## wurtzite GaN [P63mc, #186], complex of a Ga vacancy defect and Mn substituting for Ga, charge -2, spin 3/2, about Cs symmetry, nucleus: Ga with 4 N at 1.94 to 1.95 Å, 3.2 Å from the atom with the most spin, mean of 2 alike, the higher in isotropic coupling's size of 2 such
HSE06 results
remark: may be spin-contaminated
quadrupole coupling eQVzz/h of ⁶⁹Ga: -3.86 MHz
field-gradient asymmetry η: 0.28
net spin on the atom (in its Voronoi cell): 0.011 electrons
net s spin on the atom (in its PAW sphere): 0.003 electrons
net p spin on the atom (in its PAW sphere): 0.005 electrons
net d spin on the atom (in its PAW sphere): 0.003 electrons